Simulation summary

aqueous-phase [MoO(NH2OH)(OH)3] (square pyramidal, doublet, ligand bound by 1 O on N, protonated at amine N; ligand, in any protonation state: hydroxylamine) was studied in ωB97M-V/SMD//B3LYP-D4 with 12 explicit outer waters, where its total outer-water charge (IAO) equals -0.02 e.
Within PBE0-D3(BJ)//ωB97X-D3(BJ), the gas-phase dissociative ionization e⁻ + TiOI2 → TiI2 + O⁺ + 2 e⁻ (remark: not checked against measurements) is found to have a 0 K thermochemical threshold energy of 20.06 eV.
Ge substituting for Y in YAl3N4 (space group Cm, No. 8) (atomically ordered alloy) was studied in r2SCAN, where its nearest-neighbour distance dNN of Ge (neighbour: N), charge +1 equals 1.86 Å and its off-centre displacement of the Ge atom at charge +1 equals 0.04 Å.
a 4-atom Pt cluster on Ir(111) (unreacted with the surface) was studied in PBEsol (remark: the same calculation in r2SCAN+rVV10 missed its lab check; a larger cell may hold a lower, longer shape), where its energy of the heaped or upright form less the flat-lying form equals 0.91 eV.
Within PBEsol, vacancy-mediated Au diffusion on the Rh sublattice in Rh (path: the lowest for long-range travel) (remark: this method missed its lab check) is found to have a lowest principal value of the elastic dipole difference, saddle point minus orientation-averaged ground state (positive = expansive) of -1.1 eV, a second-largest eigenvalue of the migration dipole tensor P_sad − ⟨Pgs⟩, ground state averaged over its orientations, positive sign for dilation of 2.4 eV and a ΔP_max, largest principal elastic dipole of the transition state after subtracting the orientation-averaged ground-state dipole (positive for dilatation of the crystal) of 14.3 eV.
Within transition-state theory on r2SCAN+rVV10, the reaction [C2H5O]* + HfCl4 → Cl* + [C2H5O]HfCl3* at a full inhibitor layer of ethanol (bound by EtOH + OH* → C2H5O* + H2O; 4.5 per nm²) on hydroxylated m-ZrO2(-111), bridging OH coverage 4.5 nm⁻² (1.33 nm² supercell, gas pressure 10 Pa) (remark: not checked against measurements; from a constrained structure, not a true saddle; with estimated vibrations) is found to have a log10 γ (γ = reaction probability per collision) at 250 °C of -0.3.
Within PBEsol + Boltzmann transport with a constant mean free path, Mg3Co2Ga7 (space group C2/c, No. 15) (after r2SCAN structural relaxation, unit cell with a < c < b) (remark: not checked against measurements) is found to have an orbital contribution to the transverse MR ratio (3-axis avg., B·λ = 100 T·nm) of 5.1 %, an orbital contribution to the transverse MR ratio (3-axis avg., B·λ = 1000 T·nm) of 110 %, a longitudinal orbital MR ratio [ρ(B) − ρ(0)]/ρ(0) at Bℓ = 100 T nm, three-axis mean of 2.8 % and a longitudinal orbital MR ratio [ρ(B) − ρ(0)]/ρ(0) at Bℓ = 1000 T nm, three-axis mean of 43 %.
An O atom (bonded to 1 In and 2 Ga; 3.41 Å from the defect) at an O vacancy (charge +2; the missing O was bonded to 1 In, 1 Ga and 2 Zn; nearest metals Zn at 1.9 Å, Ga at 2.0 Å, In at 2.0 Å, Zn at 2.7 Å and Zn at 3.7 Å) in amorphous InGaZnO_x (In/Ga/Zn molar ratio 2/1/1) was studied in HSE06 on r2SCAN geometries (remark: such values missed their lab check; a learned potential made the glass; includes a lasting rearrangement of the glass), where its oxygen-17 quadrupolar coupling C_Q equals 6.07 MHz.
TiNBr* → TiN* + Br* on the N/Ti-terminated TiN(100) surface was studied in rev-vdW-DF2 (remark: this method missed its lab check), where its barrier height from the adsorbed reactant to the transition state equals 1.04 eV.
Within r2SCAN-D4//ωB97X-D3(BJ), the reaction Te(CF3)Cl(g) + e⁻ → TeCl⁺(g) + CF3(g) + 2e⁻ (remark: not checked against measurements) is found to have a 0 K thermochemical threshold energy of 10.71 eV.
Within transition-state theory on CCSD(T)//PBE0-D3(BJ) with Lindemann falloff, the gas-phase reaction HiPr-amd → CH3CH(CH3)NC(CH3)NC(CH3)CH3 + H2 (HiPr-amd: N,N'-diisopropylacetamidine) (remark: the same calculation in ωB97M-V missed its lab check on main-group rates) is found to have a log10 of the rate coefficient in s⁻¹ at 300 °C with N2 as bath gas at 100 Pa of -8.1.
Within PBEsol + Boltzmann transport with a constant mean free path, NbVP (space group Pnma, No. 62) (geometry optimized at the r²SCAN level, axis convention b < a < c) (remark: not checked against measurements) is found to have an orbital contribution to the transverse MR ratio (3-axis avg., B·λ = 100 T·nm) of 2.9 %, an orbital contribution to the transverse MR ratio (3-axis avg., B·λ = 1000 T·nm) of 61 %, a longitudinal orbital MR ratio [ρ(B) − ρ(0)]/ρ(0) at Bℓ = 100 T nm, three-axis mean of 1.4 % and a longitudinal orbital MR ratio [ρ(B) − ρ(0)]/ρ(0) at Bℓ = 1000 T nm, three-axis mean of 26 %.
Within HISS, vacant O site in amorphous Ga–Zn oxide (Ga:Zn = 1:5) (150-atom supercell, sample 4) (remark: a learned potential made the glass; not checked against measurements) is found to have a thermodynamic (+2/0) level measured downwards from the conduction band minimum, with the site optimized separately for each charge state of 0.42 eV.
the gas-phase reaction [Sc(OiPr)3]2 → 2 Sc(OiPr)3 was studied in a collision-limit estimate on r2SCAN-D4//PBE0-D3(BJ) (remark: not checked against measurements), where its upper-bound log10 k(p→∞) at 200 °C, with k in s⁻¹ equals -7.1, its upper-bound log10 k(p→∞) at 300 °C, with k in s⁻¹ equals -1.8 and its upper-bound log10 k(p→∞) at 400 °C, with k in s⁻¹ equals 1.9.
Within HSE06, intralayer W_i in freestanding 1L-WS2 (2H, biaxial strain ε = −2%) is found to have a q at EF = E_VBM + Eg/2 of 0.00 e, a largest stable q (signed) of 1 e and a stable charge state, min. of 0.00 e.
Within optB88-vdW//rev-vdW-DF2, the reaction Al(C2H5)3* → Al(C2H5)2* + C2H5* on Al/Ni-terminated NiAl(110) precovered with 6.4 Cl per nm² (simulation cell of 0.94 nm² in the surface plane) (remark: the same calculation in rev-vdW-DF2 missed its lab check on clean surfaces' barriers; the layer rearranges into a higher form than its reference, and a lower one may exist; the search may have missed a lower arrangement of the layer; it binds differently on the clean surface) is found to have a ΔΔE_TS (covered − clean, each vs. gas phase) of 0.24 eV.